Calculated properties

| Formula | Symmetry | Theory | ⟨F⟩_Sb (r²SCAN) [N/m] |
|---|---|---|---|
| cubic Ce3Pt3Sb4 | I-43d, no. 220 | r2SCAN, harmonic | 119 |